Calculated properties

| compound | case | method | remark | C 2p content of the strongly stretched anion's excess-electron orbital [%] | Cl 3p content of the strongly stretched anion's excess-electron orbital [%] | C 2s content of the strongly stretched anion's excess-electron orbital [%] | root-mean-square radius of the extra electron's orbital in the much stretched anion [Å] |
|---|---|---|---|---|---|---|---|
| gaseous C6H5Cl | name: chlorobenzene | ωB97M-V//ωB97X-D3(BJ) | the ion is at best metastable | 49 | 31 | 12 | 1.9 |